Ba2SeH2 in P-3m1, (10-11) slab, 13.9 Å thick film / DFT-PBEsol / surface energy: 0.68 J/m²